First-principles data

clean wurtzite ZnO(10-10), N atom (in C2H6N; bonded to 2 C, and to 2 Zn of the surface; one of 2 alike) of the adsorbed product of the step Hf(NMe2)3* → Hf(NMe2)2* + NMe2* (earlier: Hf(NMe2)4 dissociates at its bond to NMe2), surface coverage 0.75 nm⁻²
functional: r²SCAN ΔSCF on r²SCAN+rVV10 geometries
remark: not checked against measurements; the product may have lower forms
N 1s XPS peak shift in binding energy, with N bonded to 2 C and one Hf in vapor-phase Hf(NMe2)4 set to zero: 0.60 eV
nitrogen 1s chemical shift (initial-state part, relative to nitrogen bonded to 2 C and Hf in TDMAH vapour): 1.83 eV
final-state relaxation part of the N 1s chemical shift relative to N bonded to 2 C and one Hf in an isolated Hf(NMe2)4 molecule: -1.23 eV

amorphous-phase InGaZnO4, O atom (neighbours Zn at 1.99 Å (which has 4 O), In at 2.01 Å (5 O), In at 2.18 Å (6 O); 3.32 Å from the defect) at an O vacancy (charge 0; the missing O was bonded to 1 In and 3 Zn; nearest metals Zn at 1.6 Å, In at 1.7 Å, Zn at 1.8 Å, Zn at 2.8 Å and Zn at 3.3 Å), broadening width 1 eV, energies corrected to reproduce the experimental peak in ZnO
functional: r²SCAN with half a core hole
remark: such values missed their lab check; a learned potential made the glass; includes a lasting rearrangement of the glass
photon energy at which the O K-edge absorption cross section first reaches 0.25 Mb: 530.92 eV
absorption-weighted mean photon energy ⟨E⟩ at the O K edge from 528 to 548 eV: 538.34 eV
location of the 1st of 4 maxima in the O K-edge absorption cross-section: 532.8 eV
photon energy of O K-edge absorption peak 2 of 4: 535.0 eV
energy position of peak 3 of 4 in the O K-edge absorption spectrum: 537.2 eV
location of the 4th of 4 maxima in the O K-edge absorption cross-section: 539.1 eV

isolated Ag atom on free-standing monolayer 1H-MoS2 with one ring bounded by three vacant S columns
functional: rev-vdW-DF2 on r²SCAN+rVV10 geometries
remark: the same calculation in r2SCAN+rVV10 missed its lab check
binding energy at the most stable site, relative to the free atom (positive = bound): 3.18 eV
transition-state energy for penetration relative to the free atom: -0.74 eV
energy at the most stable site relative to an adatom on the pristine sheet: -2.47 eV
energy relative to an adatom on the pristine sheet at the transition state for passing through: -0.02 eV

hexagonal Zr2NiP2 (P63/mmc, hexagonal), r²SCAN geometry
functional: r²SCAN + Boltzmann transport with a constant mean free path
remark: not checked against measurements
Δρ_⊥/ρ_0 (orbital, averaged over three axes, Bλ = 100 T·nm): 2.9 %
Δρ_⊥/ρ_0 (orbital, averaged over three axes, Bλ = 1000 T·nm): 80 %
three-axis-averaged longitudinal orbital magnetoresistance at Bλ = 100 T·nm: 1.2 %
three-axis-averaged longitudinal orbital magnetoresistance at Bλ = 1000 T·nm: 14 %

bare W(110), reaction Hf(OiPr)4 → C12H27HfO4* + H* (by C-H scission; Hf(OiPr)4 = tetraisopropoxohafnium) at a full inhibitor layer of acetic acid (bound by AcOH → C2H3O2* + ½ H2; 7.4 per nm²), less one molecule per cell,, 1.48 nm² cell, gas at 10 Pa
functional: transition-state theory on rev-vdW-DF2//r²SCAN+rVV10
remark: not checked against measurements; assumes that the H is carried off; with estimated vibrations
log10 of the net rate per site in s⁻¹ at 150 °C, ignoring competing reactions: -28.6
log10 of the net rate per site in s⁻¹ at 250 °C, ignoring competing reactions: -24.4
log10 of the net rate per site in s⁻¹ at 350 °C, ignoring competing reactions: -21.5

gaseous NiBr, name: nickel monobromide
functional: r²SCAN-D4//ωB97X-D3(BJ)
remark: not checked against measurements; a ground state's spin is unsure
adiabatic ionization potential: 8.55 eV

wurtzite gallium mononitride (P63mc, hexagonal), N–B complex (N_i–B_Ga), charge 0, spin 1/2, about Cs symmetry, nucleus: Ga with 5 N at 1.98 to 2.17 Å, 2.17 Å from the atom with the most spin
functional: r²SCAN on HSE06 geometries
nuclear quadrupole coupling constant (NQCC) of gallium-69: 7.88 MHz
integrated spin magnetization in the atom's Voronoi volume: -0.002 electrons

single Cu atom on free-standing monolayer 1H-MoTe2 with a single Mo vacancy
functional: r²SCAN+rVV10
remark: not checked against measurements; the atom falls into the opening, which then holds it; leaving the opening costs more
penetration barrier through the sheet from the landing site: 0.00 eV

gas-phase ion-pair formation e⁻ + InMe2(NMe2) → InMe(NMe2)⁺ + CH3⁻ + e⁻
functional: PBE0-D3(BJ)//ωB97X-D3(BJ)
remark: not checked against measurements
0 K thermochemical limit for the reaction: 8.81 eV

alpha-germanium, interstitial Li, lowest-energy state along the hop path
functional: hybrid DFT (HSE06)
remark: the same calculation in r2SCAN missed its lab check
principal value of the isotropic elastic dipole tensor, P, for q = +1 and E_F = E_VBM (positive = expansive): 3.8 eV

amorphous phase of In-Ga-Zn-O with 4:2:3 cation stoichiometry, In atom (bonded to 6 O and 1 H; to 6 O without the defect; 2.38 Å from the defect) at interstitial H (charge -1; as H on metal; nearest metals In at 1.7 Å, In at 2.4 Å, In at 3.1 Å, Zn at 3.3 Å and Zn at 3.6 Å)
functional: DFT (r2SCAN)
remark: not checked against measurements; a learned potential made the glass; usually not the lowest form at this charge; without the cell's charged background, about 0.2 eV higher per unit of positive charge; with the core hole its sign may differ
initial-state In 1s core-level shift (CLS) from the mean In binding energy in the defect-free film: 0.05 eV
ΔE_B(In 1s, initial state) with respect to the same site in the defect-free cell: -0.13 eV

SiMe3Cl adsorbed on bare anatase TiO2(101), undissociated, 0.86 molecules/nm²
functional: r²SCAN+rVV10
remark: not checked against measurements; at best metastable, as a reacted form is lower in r2SCAN+rVV10
E_slab+ads − E_slab − E_ads,free: -0.75 eV

gas-phase reaction PdCl2 → PdCl + Cl
functional: ωB97M-V//PBE0-D3(BJ)
remark: not checked against measurements; spin-orbit coupling is treated only roughly
BDE_298: 198.7 kJ mol⁻¹
ΔG_r at 298 K and 1 bar: 161 kJ mol⁻¹
ΔG_r at 500 K and 1 bar: 134 kJ mol⁻¹
ΔG_r at 700 K and 1 bar: 108 kJ mol⁻¹

association complex formed by TaI5 and AlH3 in the gas phase before they exchange ligands to yield TaHI4 and AlH2I, calculated as a singlet
functional: r²SCAN-D4//ωB97X-D3(BJ)
remark: not checked against measurements
H − H(separated reactants) at 298 K: -39.9 kJ mol⁻¹

the gas-phase ion-pair formation e⁻ + Si(vinyl)Cl → Si(vinyl)⁺ + Cl⁻ + e⁻
functional: CCSD(T)//ωB97X-D3(BJ)
remark: not checked against measurements
0 K thermochemical limit for the reaction: 7.78 eV

reaction CFBr(g) + e⁻ → CF⁺(g) + Br(g) + 2e⁻
functional: PBE0-D3(BJ)//ωB97X-D3(BJ)
0 K thermochemical limit for the reaction: 12.15 eV